Within r2SCAN meta-GGA, MgSc2La (#71) is found to have a shear modulus of 28.8 GPa, a Young's modulus E of 69.8 GPa, a Poisson's ratio of 0.21, a density ρ of 3.81 g cm⁻³, a modulus of hydrostatic compression of 39.8 GPa and a universal anisotropy of 1.9. Within r2SCAN meta-GGA, CuTi2Zr (#123) is found to have a shear modulus of 48.5 GPa, a Young's modulus E of 128 GPa, a Poisson's ratio of 0.32, a density ρ of 6.05 g cm⁻³, a modulus of hydrostatic compression of 116 GPa and a universal anisotropy of 1.1. Ta3NbFe8 (R3m) was studied in r2SCAN meta-GGA, where its shear modulus equals 99.7 GPa, its Young's modulus E equals 255 GPa, its Poisson's ratio equals 0.28, its density ρ equals 11.1 g cm⁻³, its modulus of hydrostatic compression equals 194 GPa and its universal anisotropy equals 0.15. Cu2Pd6Fe (#69) was studied in r2SCAN meta-GGA, where its shear modulus equals 60.1 GPa, its Young's modulus E equals 162 GPa, its Poisson's ratio equals 0.35, its density ρ equals 10.9 g cm⁻³, its modulus of hydrostatic compression equals 178 GPa and its universal anisotropy equals 1.5. Within r2SCAN meta-GGA, Cr4ZnGaN2 (P-6m2) is found to have a shear modulus of 107 GPa, a Young's modulus E of 256 GPa, a Poisson's ratio of 0.20, a density ρ of 6.62 g cm⁻³, a modulus of hydrostatic compression of 141 GPa and a universal anisotropy of 0.03. Within r2SCAN meta-GGA, CeBa2Li2O5 (#12) is found to have a shear modulus of 43.3 GPa, a Young's modulus E of 110 GPa, a Poisson's ratio of 0.27, a density ρ of 5.61 g cm⁻³, a modulus of hydrostatic compression of 79.6 GPa and a universal anisotropy of 0.37. CaFe2Si2 (I4/mmm) was studied in r2SCAN meta-GGA, where its shear modulus equals 67.1 GPa, its Young's modulus E equals 162 GPa, its Poisson's ratio equals 0.21, its density ρ equals 4.37 g cm⁻³, its modulus of hydrostatic compression equals 93.5 GPa and its universal anisotropy equals 0.25. tetragonal NaBH4 (#137) was studied in r2SCAN meta-GGA, where its shear modulus equals 12.2 GPa, its Young's modulus E equals 31.0 GPa, its Poisson's ratio equals 0.27, its density ρ equals 1.17 g cm⁻³, its modulus of hydrostatic compression equals 22.2 GPa and its universal anisotropy equals 0.51. As measured, NaBH4 (P42/nmc) has a bulk modulus of 22.2 GPa (tetragonal). As measured, NaBH4 (Fm-3m) has a density of 1.07 g/cm³. Within r2SCAN meta-GGA, Ag5Zn3 (P4/mmm) is found to have a shear modulus of 21.4 GPa, a Young's modulus E of 60.2 GPa, a Poisson's ratio of 0.40, a density ρ of 9.55 g cm⁻³, a modulus of hydrostatic compression of 104 GPa and a universal anisotropy of 19. Within r2SCAN meta-GGA, Sr2LaTaO6 (C2/m) is found to have a shear modulus of 48.4 GPa, a Young's modulus E of 130 GPa, a Poisson's ratio of 0.34, a density ρ of 6.46 g cm⁻³, a modulus of hydrostatic compression of 133 GPa and a universal anisotropy of 2.0. Within r2SCAN meta-GGA, Co2SmB2 (#139) is found to have a shear modulus of 105 GPa, a Young's modulus E of 257 GPa, a Poisson's ratio of 0.22, a density ρ of 7.85 g cm⁻³, a modulus of hydrostatic compression of 150 GPa and a universal anisotropy of 0.36. Within r2SCAN meta-GGA, InPd14Te (#123) is found to have a shear modulus of 42.2 GPa, a Young's modulus E of 117 GPa, a Poisson's ratio of 0.39, a density ρ of 11.6 g cm⁻³, a modulus of hydrostatic compression of 170 GPa and a universal anisotropy of 2.0. Within r2SCAN+rVV10, Y2BC (C2/m) is found to have a shear modulus of 44.1 GPa, a Young's modulus E of 108 GPa, a Poisson's ratio of 0.23, a density ρ of 4.40 g cm⁻³, a modulus of hydrostatic compression of 60.4 GPa and a universal anisotropy of 1.3. Co4TiSc (#216) was studied in r2SCAN meta-GGA, where its shear modulus equals 55.7 GPa, its Young's modulus E equals 149 GPa, its Poisson's ratio equals 0.34, its density ρ equals 6.97 g cm⁻³, its modulus of hydrostatic compression equals 156 GPa and its universal anisotropy equals 1.9. Within r2SCAN meta-GGA, InPd6Ca (#187) is found to have a shear modulus of 32.5 GPa, a Young's modulus E of 90.0 GPa, a Poisson's ratio of 0.39, a density ρ of 9.95 g cm⁻³, a modulus of hydrostatic compression of 131 GPa and a universal anisotropy of 0.42. Within r2SCAN meta-GGA, orthorhombic Cu8GeS6 is found to have a shear modulus of 24.3 GPa, a Young's modulus E of 65.3 GPa, a Poisson's ratio of 0.34, a density ρ of 5.40 g cm⁻³, a modulus of hydrostatic compression of 67.7 GPa and a universal anisotropy of 0.52. Measurements on Cu8GeS6 (Pmn21) find a density of 5.24 g/cm³ (α, experimental density).